| crystal | space group | system | theory | remark | result |
|---|---|---|---|---|---|
| the reaction NiCp(NO)* → Ni(cyclo[CCHCHCHCH])(NO)* + H* on Al/Ni-terminated NiAl(110) precovered with 22.4 Ni per nm² | - | 0.94 nm² cell | harmonic transition-state theory on rev-vdW-DF2 | this method missed its lab check on clean surfaces' barriers; the surface itself rearranges; the layer rearranges into a higher form than its reference, and a lower one may exist; may be too fast, as any rise to the separated fragments isn't counted | log10 of the reaction probability per collision from the gas (300 °C) 0.0 |
| bare Cu(110) slab | - | C atom (in C2H5; bonded to 3 H and C) of the adsorbed product of the step ZnEt2 → ZnEt* + Et*, coverage 0.93 per nm² | r2SCAN on r2SCAN+rVV10 geometries | the product may have lower forms | Bader charge of C (ground state) 0.01 e; Bader charge of C (with the core hole, counting its charge) -1.12 e; adsorbate's gain of Bader electrons with the core hole (which overstates the charge transfer) 0.51 |
| rhombohedral Bi2Te3 | R-3m | interstitial Na | r2SCAN+rVV10 with HSE06 band edges | a lower state may be missing; this method missed its lab check | highest stable charge 1 e; lowest stable charge 0.00 e |
| monoclinic hafnium dioxide | - | complex formed by the H interstitial and Ta at the Hf position, net spin 1 μB at charge +1 and 0 μB at charge 0, in a metastable form at charge +1 | DFT (r2SCAN) | one charge is never the lowest (negative U); such values missed their lab check | relaxation energy (charge +1, from the geometry of charge 0) 1.82 eV |
| 4H-silicon carbide | - | complex formed by O at the C position and Mg at the Si position, in its lowest form at each charge | hybrid DFT (HSE06) | not checked against measurements | change in formation energy at a hydrostatic volume change of -1.5% (charge -1, Fermi level at the valence band top) 155 meV; change in formation energy at a hydrostatic volume change of +1.5% (charge -1, Fermi level at the valence band top) -160 meV; change in formation energy at -2% biaxial strain in the (001) plane (charge -1, Fermi level at the valence band top) 179 meV; change in formation energy at +2% biaxial strain in the (001) plane (charge -1, Fermi level at the valence band top) -396 meV; change in formation energy at -1% strain under uniaxial stress along [100] in the most favourable orientation (charge -1, Fermi level at the valence band top) -37 meV; change in formation energy at +1% strain under uniaxial stress along [100] in the most favourable orientation (charge -1, Fermi level at the valence band top) -107 meV |
| amorphous Al2O3 bearing 7.2 OH groups per square nanometer | - | C atom (bonded to N and 3 C; one of 2 alike) of intact adsorbed W(NtBu)2(NMe2)2, coverage 0.45 per nm² | HSE06 ΔSCF on r2SCAN+rVV10 geometries | its lab check passed, but had no case like this; one small patch, and a learned potential made the glass; the surface is metastable, as it has a lower form; at best metastable, as a reacted form is lower | core-level C 1s binding energy (from the vacuum level of the adsorbate-free surface, calibrated to one measured line) 291.18 eV |
| a-AlN | - | reaction Al-N + H2S → Al-SH + H-N of one molecule with one Al-N bond, at one 1.81 Å bond picked for a low transition state and for a low product, with the attacked Al bonded to 4 N, and the leaving N to 4 Al at angles of 86°, 109° and 126° to the bond, with the molecule beside it, before it reacts | r2SCAN+rVV10 | a learned potential made the glass; other bonds change too | Bader charge of the attacked Al 2.41 e; Bader charge of the leaving N -2.37 e; Bader charge of the molecule's S -0.28 e; Bader charge of the transferred H -0.02 e |
| Ge–O bond cleavage in Ge(OH)-OGeOH (a cluster model of GeO) by HF in aqueous solution | - | 3 further explicit waters, etchant at 1 mol/L, associative path | r2SCAN-D4/SMD//B3LYP-D4 | this method missed its lab check; no saddle was found, so a constrained structure stands in for it | Gibbs energy of the first transition state relative to the separated reactants (Ge-F forms and 2 H transfers, 25 °C) 18.1 kJ/mol; Gibbs energy of the fourth transition state relative to the separated reactants (Ge-O forms and Ge-O breaks, 25 °C) -11.5 kJ/mol |